Crystal; Space group; Case; Method; Remark; Result
added Ir atom in a-Na2Si2O5; -; net charge 0, mean of per-cell minimum-energy sites; DD-PBE0 on r²SCAN geometries; "not checked against measurements; a learned potential made the glass"; dissolution energy with respect to a free Ir atom -2.24 eV
tetragonal AlN2Ti; No. 141; S at a vacancy trap on the N sublattice, S environment Al_3Ti_3N_2, vacancy formation included, chemical potentials: S from S2 gas, removed N from the pure element; PBEsol on rescaled r²SCAN geometries; not checked against measurements; "E_sol (no ZPE) 2.94 eV; dissolution energy with r2SCAN zero-point correction 3.00 eV"
tetragonal Al3Ti; No. 139; Bi incorporated on the Al sublattice, most favorable crystallographically distinct site, rich conditions limited only by the pure elements or spontaneous vacancies, no other intermetallics or compounds included; r2SCAN; not checked against measurements; "dissolution energy of Bi from bulk Bi (Ti-rich) 0.84 eV; dissolution energy of Bi from bulk Bi (Al-rich) 1.42 eV"
orthorhombic Ni2Si; No. 62; Y incorporated on the Ni sublattice, most stable of the symmetry-inequivalent sites; r2SCAN; not checked against measurements; Y impurity formation energy, referenced to bulk Y and bulk Ni 2.16 eV
trigonal Al3Ni2; No. 164; Pd incorporated on the Ni sublattice; PBEsol on r²SCAN geometries; not checked against measurements; Pd impurity formation energy, referenced to bulk Pd and bulk Ni -0.22 eV
orthorhombic CMo2; No. 60; Cd incorporated on the C sublattice; r2SCAN; not checked against measurements; heat of solution of cadmium (references: bulk Cd, diamond-phase carbon) 7.85 eV
hexagonal Si2Ta; No. 180; Cl at a vacancy trap on the Si sublattice, Cl adjacent to 5 Ta and 7 Si, including the cost of creating the vacancy, HCl as Cl source with H2 as by-product, elemental reservoir for the removed Si; r2SCAN; not checked against measurements; "E_sol (no ZPE) 3.85 eV; heat of solution with zero-point correction 3.84 eV"
hexagonal NTa; No. 187; Li incorporated on the Ta sublattice; PBEsol on r²SCAN geometries; "not checked against measurements; a structure wasn't relaxed in its final electronic state"; Li impurity formation energy, referenced to bulk Li and bulk Ta 2.30 eV
added Co atom in a-TiSi2O6; -; net charge 0, mean of per-cell minimum-energy sites; DD-PBE0 on r²SCAN geometries; "not checked against measurements; a learned potential made the glass; charge or spin leaves the guest in some cells; this method may prefer other sites"; dissolution energy with respect to a free Co atom -1.38 eV
hexagonal Si3Ti5; No. 193; He at an interstitial site, lowest-energy site, He coordinated by 3 Ti, relative to He gas; r2SCAN; not checked against measurements; "E_sol (no ZPE) 2.27 eV; heat of solution with zero-point correction 2.35 eV"
HfB2; P6/mmm; Sn on B's site; r2SCAN; "not checked against measurements; may not be converged with the cell's size"; Sn impurity formation energy, referenced to bulk Sn and bulk B 8.12 eV
added Ni atom in a-As2Se3; -; net charge 0, mean of per-cell minimum-energy sites; r²SCAN+rVV10 on r²SCAN geometries; "not checked against measurements; a learned potential made the glass; the guest binds to a flaw of the glass in some cells"; "incorporation energy with respect to bulk Ni -0.41 eV; dissolution energy with respect to a free Ni atom -5.26 eV"
Ni3Al; Pm-3m; interstitial N, most stable site, N next to 6 Ni, N taken from NH3 with release of H2; RPBE on rescaled r²SCAN geometries; "not checked against measurements; run without spin, though r2SCAN would give the crystal moments"; "E_sol (no ZPE) 0.99 eV; dissolution energy with r2SCAN zero-point correction 0.60 eV"
added Ni atom in a-LaAlO3; -; q = +3, EF = Eg/2 above the VBM, average of the lowest-energy sites of all cells; r²SCAN+rVV10 on r²SCAN geometries; "not checked against measurements; a learned potential made the glass"; "incorporation energy with respect to bulk Ni 2.57 eV; dissolution energy with respect to a free Ni atom -2.28 eV"
Nb2O5 glass; -; one triplet O2 molecule, energetically preferred site in one glass model, centered 1.17 Å from the nearest atom of the unperturbed network, closest approach O–O at 2.67 Å; r²SCAN on r²SCAN+rVV10 geometries; "not checked against measurements; a learned potential made the glass; bonds of the glass change; the search can miss sites where the gas takes an electron or reacts; counted from a lower form of the glass"; solution energy (relative to the free gas, negative if bound) 0.20 eV
ZrB2; P6/mmm; Bi on B's site, rich limits set by the pure elements or spontaneous vacancies, ignoring other compounds; optB86b-vdW on r²SCAN geometries; "not checked against measurements; may not be converged with the cell's size"; "dissolution energy of Bi from bulk Bi (Zr-rich) 8.24 eV; dissolution energy of Bi from bulk Bi (B-rich) 9.82 eV"
hexagonal NNb; No. 187; Ag incorporated on the N sublattice; PBEsol on r²SCAN geometries; not checked against measurements; E_sol(Ag) vs. bulk Ag and N2 11.46 eV
hexagonal Si2V; No. 180; F at an interstitial site, energetically preferred site, F with 1 Si and 2 V neighbors, referenced to F2 gas; RPBE on rescaled r²SCAN geometries; not checked against measurements; "E_sol (no ZPE) 1.75 eV; dissolution energy with r2SCAN zero-point correction 1.80 eV"
Ti2AlC; P63/mmc; N trapped at a vacancy of C, N next to 6 Ti, including the vacancy's formation, N taken from N2 gas, removed C referred to the pure element; r²SCAN+rVV10 on rescaled r²SCAN geometries; not checked against measurements; "E_sol (no ZPE) -2.24 eV; dissolution energy with r2SCAN zero-point correction -2.22 eV"
an extra In atom in amorphous W39Si23N38; -; relaxed from the largest voids, mean over sites; PBEsol on r²SCAN geometries; "not checked against measurements; a learned potential made the glass"; incorporation energy with respect to bulk In 0.50 eV
GeO2 glass; -; one He atom, at the minimum-energy site of one simulation cell, centre 3.09 Å from the closest atom of the guest-free glass, closest contact He···O = 3.08 Å; rev-vdW-DF2 on r²SCAN+rVV10 geometries; "not checked against measurements; a learned potential made the glass"; solution energy (relative to the free gas, negative if bound) -0.05 eV
cubic CHf; No. 225; Ta incorporated on the Hf sublattice; RPBE on r²SCAN geometries; not checked against measurements; Ta impurity formation energy, referenced to bulk Ta and bulk Hf 0.28 eV
hexagonal Zr; No. 194; substitutional Mn; optB86b-vdW on r²SCAN geometries; not checked against measurements; heat of solution of Mn from bulk manganese 0.70 eV
orthorhombic SiTi; No. 62; Co incorporated on the Ti sublattice; optB86b-vdW on r²SCAN geometries; not checked against measurements; Co impurity formation energy, referenced to bulk Co and bulk Ti 2.30 eV
hexagonal C2SiTi3; No. 194; Au incorporated on the Ti sublattice, most stable of the symmetry-inequivalent sites; RPBE on r²SCAN geometries; not checked against measurements; Au impurity formation energy, referenced to bulk Au and bulk Ti 4.19 eV
an extra Ir atom in hydrogenated amorphous silicon, with 10% H; -; charge -1, Fermi level at mid-gap, mean over cells' lowest sites; r2SCAN; "not checked against measurements; a learned potential made the glass; the glass settled further in some cells"; "incorporation energy with respect to bulk Ir -1.13 eV; dissolution energy with respect to a free Ir atom -8.24 eV"
hexagonal AlNTi2; No. 194; C at an interstitial site, most stable site, C takes a site of N and pushes that atom out, C next to 6 Ti, host N displaced off the lattice sites, C taken from diamond; r²SCAN+rVV10 on rescaled r²SCAN geometries; "not checked against measurements; the lowest interstitial has a host atom off its site, which may take a high barrier to reach; in the undisturbed crystal it would dissolve less, bind to vacancies more strongly and perhaps move faster"; E_sol (no ZPE) 0.38 eV
hexagonal B2Nb; No. 191; O at a vacancy trap on the B sublattice, O coordinated by 1 B, vacancy formation energy included, O referenced to gas-phase O2 and removed B to elemental B; RPBE on rescaled r²SCAN geometries; "not checked against measurements; the real crystal is probably full of vacancies, unlike this ideal one"; "E_sol (no ZPE) 1.31 eV; dissolution energy with r2SCAN zero-point correction 1.35 eV"
added Be atom in a-Zr41Si11N48; -; largest interstitial voids as initial sites, relaxed, arithmetic mean over sites; RPBE on r²SCAN geometries; "not checked against measurements; a learned potential made the glass; the glass settled further at some sites"; incorporation energy with respect to bulk Be -0.15 eV
Sc2O3 glass; -; one He atom, at the minimum-energy site of one simulation cell, centre 2.06 Å from the closest atom of the guest-free glass, closest contact He···Sc = 2.29 Å; rev-vdW-DF2 on r²SCAN+rVV10 geometries; "not checked against measurements; a learned potential made the glass"; solution energy (relative to the free gas, negative if bound) 0.51 eV
As2Se3 glass; -; one NO molecule, at the minimum-energy site of one simulation cell, centre 2.76 Å from the closest atom of the guest-free glass, closest contact N···Se = 2.90 Å; r²SCAN on r²SCAN+rVV10 geometries; "not checked against measurements; a learned potential made the glass; the search can miss sites where the gas takes an electron or reacts"; solution energy (relative to the free gas, negative if bound) -0.10 eV
silicon-rich amorphous SiN:H containing 13 at.% hydrogen (modeled as Si52N56H16); -; one NH3 molecule, at the minimum-energy site of one simulation cell, centre 2.31 Å from the closest atom of the guest-free glass, closest contact N···Si = 1.99 Å; rev-vdW-DF2 on r²SCAN+rVV10 geometries; "not checked against measurements; the glass is a bond-switching model; for the intact gas, which may also react with the glass"; solution energy (relative to the free gas, negative if bound) -0.87 eV